{"compound": "tetragonal ordered Mg0.5Cd0.5SnAs2", "space_group": "I-4, no. 82", "system": "H_i, at the allowed chemical potentials that minimize its formation energy", "method": "r2SCAN+rVV10 with HSE06 band edges", "formation energy with Fermi level in mid gap [eV]": 1.25}
{"compound": "CuAl2-type Ta2Ni (211)", "system": "Ni termination above Ta", "method": "DFT-r2SCAN", "outer atoms move out from slab middle (Ni) [Å]": -0.07}